Computed values

Compound & Symmetry & System & Functional & Remark & Result \\
\hline
zinc-blende GaAs & F-43m & Ga on As's site next to Ga on As's site, charge 0, spin 1, about Cs symmetry, nucleus: Ga with 3 As at 2.44 to 2.45 Å and 1 Ga at 2.57 Å, 2.57 Å from the atom with the most spin, mean of 2 alike & PBEsol on HSE06 geometries & the ground state is unsure; not a gapped ground state in this method & integrated spin magnetization in the atom's Voronoi volume 0.173 electrons \\
bare (110) face of InP & - & C atom (bonded to 3 H and Si; one of 3 alike) of intact adsorbed SiMe3Cl, adsorbed at a surface density of 0.68 × 10¹⁴ per cm² & HSE06 ΔSCF on r2SCAN+rVV10 geometries & not checked against measurements & C 1s core-level shift with respect to C bound to 3 H and Si in gaseous trimethylchlorosilane -0.28 eV \\
aqueous Si-Si bond oxidation reaction Si(SiH$_{3}$)(OH)$_{2}$-SiH$_{3}$ + H$_{2}$O$_{2}$ (cluster model of silicon) & - & 1 further explicit water, etchant at 1 mol/L, multistep oxidation & r2SCAN-D4/SMD//B3LYP-D4 & this method missed its lab check & Gibbs free energy of the reactant complex relative to the separated reactants at 25 °C 18.0 kJ/mol; G(TS1) − ΣG(isolated reactants) at 25 °C (Si–O bond formation and 2 H transfers) 91.2 kJ/mol; Gibbs free energy change for forming the intermediate adduct from the separated reactants at 25 °C 55.9 kJ/mol; free energy of the second transition state (Si–O bond forming, Si–Si and O–O bonds breaking, hydrogen transfer) with respect to the isolated reactants at 25 °C 43.4 kJ/mol; Gibbs free energy change from the separated reactants to the product complex at 25 °C -526.0 kJ/mol \\
orthorhombic antimony sulfide & - & carbon replacing sulfur (CS), Wyckoff 4c, CN = 3 (Sb), d$_{avg}$ = 2.72 Å & HSE & - & C–Sb nearest-neighbour bond length for charge -2 2.17 Å; off-centre displacement of the C atom at charge -2 0.41 Å \\
(100) surface of β-ZrF$_{4}$ with one ZrF$_{4}$ unit added & - & reaction Zr* + 4 F* + 2 H2O(g) → ZrF2(OH)2(g) + 2 HF(g) at the added Zr atom (originally bonded to 6 F), 1.54 nm² slab cell & ωB97M-V//r2SCAN+rVV10 & r2SCAN+rVV10 missed its lab check on which materials etch & overall energy of reaction per atom etched 3.05 eV \\
monoclinic HfO2 & P21/c & S on O's site next to interstitial Cu, charge +2, spin 1/2, on the O site with 3 Hf at a mean 2.08 Å, about C1 symmetry, nucleus: Hf with 7 O at 2.06 to 2.21 Å and 1 Cu at 2.61 Å, 2.61 Å from the atom with the most spin & HSE & hardly checked against measurements for such a metal; the isotropic part lacks core polarization & Hf-177 isotropic HFCC -4.67 MHz; ¹⁷⁷Hf anisotropic hyperfine parameter b (A∥ = a + 2b) -0.25 MHz \\
monoclinic zirconium dioxide & No. 14 & germanium–nitrogen defect pair (GeZr–NO), charge 0, spin 1/2, on the O site with 3 Zr at a mean 2.09 Å, about C1 symmetry, nucleus: O with 1 Ge at 2.00 Å and 3 Zr at 2.18 to 2.34 Å, 2.9 Å from the atom with the most spin & r2SCAN on HSE06 geometries & this charge is never the stable one & ¹⁷O NQCC -3.41 MHz; integrated spin magnetization in the atom's Voronoi volume 0.015 electrons \\
Pca2_1 Hf$_{0.5}$Zr$_{0.5}$O$_{2}$ (100) slab in vacuum (6 cation layers) & - & polar axis c, Hf and Zr in alternate planes, 1×2 cell, bare, doped with 1 Ge for Hf per 51 Å² cell, dopants in the middle layers & r2SCAN+rVV10 & not checked against measurements; includes the doped film's leaving its phase & mean change on doping in the bond vectors of cation layer 1, counted from the face with the higher vacuum level before doping 0.19 Å; mean change on doping in the bond vectors of cation layer 2, counted from the face with the higher vacuum level before doping 0.27 Å; mean change on doping in the bond vectors of cation layer 3, counted from the face with the higher vacuum level before doping 0.34 Å; mean change on doping in the bond vectors of cation layer 4, counted from the face with the higher vacuum level before doping 0.46 Å; mean change on doping in the bond vectors of cation layer 5, counted from the face with the higher vacuum level before doping 0.48 Å; mean change on doping in the bond vectors of cation layer 6, counted from the face with the higher vacuum level before doping 0.29 Å \\
MoO$_{2}$Cl$_{2}$* → MoO$_{2}$Cl* + Cl* on I-precovered, Si-terminated Mo$_{3}$Si(110) (5.9 I/nm²) & - & slab cell with a surface area of 1.35 nm² & harmonic transition-state theory on RPBE//rev-vdW-DF2 & the barrier may be far too high, as the path may not begin at the reactant's lowest pose; the layer rearranges into a higher form than its reference, and a lower one may exist; may be too fast, as any rise to the separated fragments isn't counted & log10 of the reactive sticking coefficient at 300 °C, neglecting site blocking by the layer -31.9 \\
pristine Cu(100) & - & C atom (bonded to 3 F and C; one of 2 alike) of intact adsorbed hexafluoroacetylacetone (enol), adsorbed at a surface density of 0.99 × 10¹⁴ per cm² & RPBE ΔSCF on r2SCAN+rVV10 geometries & its lab check passed, but had no case like this & binding energy of the C 1s photoemission line (zero at the Fermi level, calibrated using one measured line) 291.17 eV \\
gas-phase conversion of WO$_{2}$Cl$_{2}$ to WO$_{2}$(SiCl$_{3}$)Cl via silylation by SiHCl$_{3}$ with release of HCl & - & - & ωB97M-V//ωB97X-D3(BJ) & not checked against measurements & activation enthalpy at 298 K relative to the separated reactants on the singlet surface 186.6 kJ/mol \\
freestanding (110)-oriented rutile SnO$_{2}$ (P42/mnm) film 4 cation layers thick & - & 2×1 lateral supercell (A = 43 Å²), top and bottom surfaces each carrying 2 NH$_{3}$ & r2SCAN+rVV10 & not checked against measurements & bulk-referenced out-of-plane strain between cation planes 1 and 2 (labeled from the surface, two-face average) 0.2 %; bulk-referenced out-of-plane strain between cation planes 2 and 3 (labeled from the surface, two-face average) 0.0 % \\
indium gallium oxide (amorphous, 3 In per 1 Ga) & - & O atom (bonded to 2 In and 2 Ga; 2.92 Å from the defect) at an O vacancy (charge 0; the missing O was bonded to 3 In; nearest metals In at 1.6 Å, In at 2.2 Å, In at 2.6 Å, In at 2.8 Å and Ga at 3.0 Å) & HSE06 on r2SCAN geometries & such values missed their lab check; a learned potential made the glass & ¹⁷O quadrupole coupling constant (C_Q) 3.40 MHz \\
S added to a regular As-As bond near the interface of Al$_{2}$O$_{3}$ on the As-terminated (001) face of In$_{0.5}$Ga$_{0.5}$As & - & top interface Al$_{2}$O$_{3}$/In$_{0.5}$Ga$_{0.5}$As(001) with As termination, no. 1, 1.2 Å on the In$_{0.5}$Ga$_{0.5}$As side & TASK & one site in one model; the passivant doesn't stay bonded at the defect; includes a wider rearrangement of the stack; the same calculation in HSE06 missed its lab check & +1/0 trap level above the In$_{0.5}$Ga$_{0.5}$As valence band edge 0.14 eV; 0/-2 trap level above the In$_{0.5}$Ga$_{0.5}$As valence band edge 0.76 eV \\
dissociation of adsorbed CH$_{3}$CCHCCH$_{3}$ into CH$_{3}$CCHCCH$_{2}$* and H* on Al-terminated NiAl(100) & - & - & r2SCAN+rVV10//rev-vdW-DF2 & the same calculation in rev-vdW-DF2 missed its lab check & intrinsic activation energy of the surface step, from the adsorbed reactant 1.26 eV \\
amorphous InGaZnO$_{4}$ surface carrying 6.9 × 10¹⁴ OH/cm² & - & band of the Al-Cl stretch of Cl bonded to Al (mixed with the Zn-O stretch of O bonded to Al and two Zn; one mode per cell) at the reacting site after the step O-H* + O-AlCl2* → (O)2AlCl* + HCl (earlier: AlCl3 monomer binds at O-H and loses Cl as HCl), 1.2 nm² per periodic cell & r2SCAN+rVV10 & one small patch, and a learned potential made the glass; other bonds also changed, which the equation doesn't show; the product may have lower forms; less sure, as it couples to atoms that were held & share of the assigned vibration in the band 42 % \\
alpha-phase Al$_{2}$O$_{3}$ with a clean exposed (1$\bar{1}$02) plane & - & ordered monolayer of the alcohol C10H5F17O (R-OH → RO* + H*, R = 1H,1H,2H,2H-perfluorodecyl, H* on a surface anion), 2.74 molecules/nm², 2 per cell & r2SCAN+rVV10 on rev-vdW-DF2 geometries & not checked against measurements & monolayer formation energy per molecule from the uncoated substrate and the vapor (negative values favorable) -2.66 eV \\
aqueous cleavage of the B-O bond of B(OH)F-OSi(OH)3 (a cluster model of borosilicate glass) by HO2⁻ (keeping its O-O bond) & - & with 3 extra explicit water molecules and 1 M etchant, via an associative route & PBE0-D3(BJ)/SMD//B3LYP-D4 & this method missed its lab check & Gibbs free energy barrier at 25 °C (largest rise from the reactants or any preceding minimum) 82.5 kJ/mol; log10 of the per-bond transition state theory rate in s⁻¹ at 25 °C in 1 M etchant -1.7 \\
wurtzite AlN & P63mc & Os on Al's site, charge 0, spin 1/2, about Cs symmetry, nucleus: N with 3 Al at 1.86 to 1.88 Å and 1 Os at 2.00 Å, 2.0 Å from the atom with the most spin & HSE & - & site-projected net spin of p character (PAW sphere) 0.015 electrons \\
bond-breaking step that turns adsorbed CH$_{2}$NH into adsorbed CHNH plus hydrogen adatom on Al/Ru-terminated RuAl(110) & - & - & harmonic transition-state theory on optB88-vdW//rev-vdW-DF2 & the same calculation in rev-vdW-DF2 missed its lab check on barriers & log10(k$_{1}$/s⁻¹), forward step, T = 200 °C 13.0; log10(k$_{1}$/s⁻¹), forward step, T = 300 °C 13.1; log10(k$_{1}$/s⁻¹), forward step, T = 400 °C 13.1; log10 k$_{b}$ (s⁻¹ per site, unit coverages) at 300 °C 7.8; log₁₀ of the surface reaction probability per collision from the gas phase at 300 °C 0.0 \\
Ge(111) with one H on each top Ge atom & - & etch step (*Ge)2GeI2 + I2(g) → (*Ge)GeI3 + *GeI (I2 breaking the Ge-Ge back bond; once the site has reacted with 1 HI), 1.25 nm² slab cell & RPBE//r2SCAN+rVV10 & r2SCAN+rVV10 missed its lab check on barriers; a ligand bridges two atoms, which the equation doesn't show; a lower path may exist; other bonds change too & reverse activation energy 0.80 eV \\
aqueous cleavage of the Si-O bond of Si(OH)F2-OH by HO2⁻ (keeping its O-O bond) & - & with 3 extra explicit water molecules and 1 M etchant, via an associative route & LC-ωPBE-D3(BJ)/SMD//B3LYP-D4 & this method missed its lab check & Gibbs free energy barrier at 25 °C (largest rise from the reactants or any preceding minimum, including off-path minima) 94.9 kJ/mol; log10 of the per-bond transition state theory rate in s⁻¹ at 25 °C in 1 M etchant -3.8 \\
α-quartz SiO$_{2}$(0001) with 9.7 nm⁻² of geminal silanols and 4.2 nm⁻² of added HCl & - & recoil ejection of HCl from the surface, centre-of-mass kick of 0.381 eV on HCl away from the surface along its normal, not covalently bonded, H lying 0.93 Å below the highest atom, 1.44 nm² cell, 0 K, single run & r2SCAN molecular dynamics & may be off, as the trajectory didn't conserve energy well & largest displacement of any substrate atom when the HCl fragment breaks free of the surface 1.27 Å \\
three-coordinated Si dangling-bond site (neighbours: two Si, one O) near the interface of Al-doped HfO$_{2}$/SiO$_{2}$ on a Si(001) substrate & - & 0.4 Å into the Si from interface 4, the lower (001) face of Si against SiO2, total charge 0, reaction: Si• + H2 → Si-H + H & r²SCAN & one path at one site in one model; the released atom ends up bonded, not free; an end point may not be fully relaxed; more than one step, with one saddle converged; the same calculation in HSE06 missed its lab check & reverse activation energy 0.90 eV \\
pristine Ni(111) & - & ordered monolayer of the sulfonic acid C4H10O3S (R-SO3H → RSO3* + ½ H2, R = butyl) & optB88-vdW on rev-vdW-DF2 geometries & this kind of calculation missed its lab check & grafting density giving the lowest per-molecule energy (of 3.21, 3.85 and 4.81) 3.21 molecules/nm² \\
SrTiO$_{3}$ in the cubic Pm-3m structure with 6.25% of the Ti atoms replaced by W (1.0×10²¹ cm⁻³) & - & periodic neutral impurities, r2SCAN lattice of the undoped host, spin-orbit coupling neglected & r²SCAN & not checked against measurements & doping-induced shift of the lowest sublevel of the split valence band edge -0.233 eV; spectral weight (SW) of the lowest of the levels split from the top of the valence band 20 %; dopant-induced energy shift of the second-lowest-lying state split from the valence-band edge -0.082 eV; spectral weight of the second-lowest VBM-derived level 79 % \\
gas-phase conversion of InF$_{3}$ to In(CH$_{3}$S)F$_{2}$ via protonolysis by CH$_{3}$SH with release of HF & - & - & PW6B95-D3(BJ)//ωB97X-D3(BJ) & - & molar reaction enthalpy Δ$_{r}$H at T = 298 K -49.1 kJ/mol \\
glassy Sc$_{2}$O$_{3}$ & - & one He atom, at one cell's bottleneck, in a ring of 3 Sc and 3 O atoms, centred 1.82 Å from the nearest atom of the undisturbed glass, closest contact He to O 2.01 Å & r2SCAN on r2SCAN+rVV10 geometries & not checked against measurements; a learned potential made the glass & permeation barrier (highest point on the lowest-barrier path through the glass, relative to the free gas) 1.74 eV; diffusion barrier (highest point on the lowest-barrier path through the glass, relative to the lowest-energy site) 1.07 eV \\
InP (F-43m) at 6.25% B occupancy of the In site (1.2×10²¹ B atoms per cm³) & - & periodic dopant array, charge state q = 0, cell fixed to the undoped r2SCAN+rVV10 lattice, no SOC & r²SCAN & not checked against measurements & conduction band velocity renormalization v/v$_{undoped}$ at the nominal Fermi level for one electron per dopant (corrected for Brillouin-zone folding) 0.91; fraction of spectral weight remaining in the unfolded conduction band at the one-electron-per-dopant filling level 68 %; B character of the conduction band at the Fermi level corresponding to one electron per dopant 5.5 %; projected weight of the undoped conduction band on the atom to be replaced, at the level one electron per dopant would reach 3.7 % \\
indium zinc oxide (amorphous, 5 In per 1 Zn) & - & O atom (bonded to 3 In and 1 Zn; 2.59 Å from the defect) at an O vacancy (charge 0; the missing O was bonded to 2 In and 1 Zn; nearest metals Zn at 1.7 Å, In at 2.1 Å, In at 2.5 Å, Zn at 2.7 Å and In at 3.0 Å) & LAK on r2SCAN geometries & such values missed their lab check; a learned potential made the glass; it may ionize in a larger cell & ¹⁷O quadrupole coupling constant (C_Q) -1.24 MHz \\
rhombohedral Bi2Se3 & R-3m & interstitial C & HSE & this charge state isn't settled & C–Se nearest-neighbour bond length for charge +4 1.84 Å; C–Se nearest-neighbour bond length for charge +3 1.87 Å; C–Se nearest-neighbour bond length for charge 0 1.80 Å; C–Se nearest-neighbour bond length for charge -2 1.90 Å \\
4H-silicon carbide & No. 186 & palladium replacing silicon (PdSi), 4H polytype, charge +1, spin 1/2, on the hexagonal site of Si, about C3v symmetry, nucleus: Si with 4 C at 1.86 to 1.88 Å, 1.86 Å from the atom with the most spin, mean of 3 alike & DD-PBE0 on HSE06 geometries & - & integrated spin magnetization in the atom's Voronoi volume 0.009 electrons \\